Crystal  Case  Theory  Breaking C-H bond distance at the TS [Å]  abs(ν<sub>imag</sub>) at the TS, rigid slab [cm-1]  Bader charge on the adsorbate in the transition state (net) [e]  ZPVE correction to the forward barrier height [eV]
the reaction Rh(Me-amd)(CO)2* → Rh(CH3NC(CH3)NCH2)(CO)2* + H* on Rh(111) precovered with 7.6 CO per nm²  1.57 nm² cell, Me-amd: N,N'-dimethylacetamidinate  rev-vdW-DF2  1.61  747  0.33  -0.21